First-principles data

MoNb2W8(100) (C2/m), 15.6 Å thick film; MGGAC; density of electronic states g(E) within roughly 0.2 eV on either side of the Fermi level 0.562 states/eV per atom
NaAgBi2W4O16 (Cm); hybrid DFT (HSE06); calculated band gap 4.03 eV
ferroelectric LiNbO3 (R3c), B substituting for Li, 1 in 8; DFT (r2SCAN); lattice parameter a 5.076 Å; c-axis lattice parameter 14.02 Å; average distance from the impurity site to the 6 nearest atoms 2.158 Å; volume change per atom -1.466 %
MnPtGe (P-6m2), (11-20) surface, 4.2 Å film; DFT (r2SCAN); density of electronic states g(E) within roughly 0.2 eV on either side of the Fermi level 0.514 states/eV per atom; spin polarisation in the vicinity of the Fermi level -8.05 %; maximum local spin moment 4.148 μ_B
Ge3MoSi3W2 (Cm), neutral Si-site vacancy (next to 3 Ge, 2 Mo, 2 Si and 3 W), 27 atoms/cell; r2SCAN+rVV10; density of electronic states g(E) within roughly 0.4 eV on either side of the Fermi level 0.348 states/eV per atom
InMg2Nb (P4/mmm), Zn dopant on an In site, substitution level 1/8; DFT (r2SCAN); density of electronic states g(E) within roughly 0.4 eV on either side of the Fermi level 0.375 states/eV per atom
Ge2La2OY2 (I4/mmm), Cl dopant on an O site, substitution level 1/5; HSE12 (remark: doubtful: the average over energy may be far from the value at the Fermi level itself, and can even change the other way); density of electronic states g(E) within roughly 0.4 eV on either side of the Fermi level 0.592 states/eV per atom
B2 MnPd; DFT (LDA); density of electronic states g(E) within roughly 0.4 eV on either side of the Fermi level 0.741 states/eV per atom; maximum local spin moment 3.715 μ_B; vs experimental value: MnPd (P4/mmm): ordered moment = 4.4 μB (for Mn, neutron diffraction)
As3Fe2Pt2SbZr4 (C2); MACE-MPA-0 (machine-learned potential); atomic volume 18.6 Å³ per atom
Ca2Rh3As (R-3m), neutral B interstitial, 24-atom cell; r2SCAN+D3(BJ)-ATM; density of electronic states g(E) within roughly 0.4 eV on either side of the Fermi level 0.446 states/eV per atom
D03 Mg3Y, neutral Mg-site vacancy (next to 8 Mg), 32 atoms/cell; DFT (r2SCAN); density of electronic states g(E) within roughly 0.4 eV on either side of the Fermi level 0.480 states/eV per atom
As2CaGe2 (R-3m), freestanding sheet, 3 layers thick; DFT (LDA); density of electronic states g(E) within roughly 0.2 eV on either side of the Fermi level 0.057 states/eV per atom
CaO3Sr2(10-10) (P-3m1), 6.1 Å thick film; hybrid DFT (HSE06); electron affinity 1.84 eV
O3PTl(001) (P21/c), 12.1 Å thick film; HSE12s; calculated direct gap Eg,dir 5.291 eV
Hf4N4Ti(001) (I4/m), 4.5 Å thick film; DFT (r2SCAN); mean nearest-neighbour (NN) spacing 2.151 Å; vertical distance between the film's topmost and bottommost nuclei 2.390 Å; shortest interatomic distance 2.142 Å
CaPd4Sn2Sr (P-6m2), In dopant on a Sn site, substitution level 1/8; DFT (r2SCAN); lattice parameter a 4.593 Å; c-axis lattice parameter 9.770 Å; average distance from the impurity site to the 6 nearest atoms 2.733 Å; volume change per atom -0.212 %
N4NbTa2Zr(110) (P4mm), 4.4 Å thick film; hybrid DFT (HSE06); E_vac − EF 2.72 eV
BaNiSi (Cmce); r2SCAN+rVV10; formation energy per atom -0.53 eV atom⁻¹
Hf2Ta3Si4 (P21/c), (100) surface, 12.8 Å film; hybrid DFT (HSE06) (remark: doubtful: the average over energy may be far from the value at the Fermi level itself, and can even change the other way); density of electronic states g(E) within roughly 0.2 eV on either side of the Fermi level 0.311 states/eV per atom
AgGa2Pt2(100) (P4/mbm), 11.1 Å thick film; hybrid DFT (HSE06); calculated band gap 0.00 eV
Ga2SeSi(110) (I-42d), 10.0 Å thick film; hybrid DFT (HSE06); calculated band gap 1.32 eV
AlB2-type B2Cr(10-11) (P6/mmm), 9.6 Å thick film; hybrid DFT (HSE06) (remark: doubtful: it includes the strain energy of another functional's geometry); specific surface energy 3.36 J/m^2
La2NiSb (Pnma); SevenNet-0 (machine-learned potential); polycrystalline shear modulus in the Voigt-Reuss-Hill approximation 14.82 GPa; modulus of elasticity (Hill average) 40.87 GPa; polycrystalline Poisson's ratio ν (Hill average) 0.379; polycrystalline P-wave velocity 3.324 km/s; transverse acoustic velocity vT in polycrystalline form 1.468 km/s; θD from elastic constants 163.1 K
Al8Hf3Ti (R3m); DFT (r2SCAN); lattice parameter a 5.225 Å; c-axis lattice parameter 25.59 Å